Computed values

Crystal	Space group	Theory	Remark	Heat of formation [eV atom⁻¹]
Rb₂CdGeTe₄	No. 121	BLYP+D3	-	-0.79
Ru₅Cu₂Ni	No. 166	PBEsol	-	0.43
NbV₃CN₃	No. 156	PBEsol	-	-0.99
Zr₂Ti₂Mo₃N₇	No. 160	r2SCAN	-	-1.16
NaLiWO₄	No. 82	r2SCAN	-	-2.31
NbCoSi	F-43m	LDA	-	-0.75
Sr₂RhFeSi₂	No. 115	AM05	doubtful: it includes the strain energy of another functional's geometry	-0.57
La6BiSe8	Fm-3m	r2SCAN	-	-1.95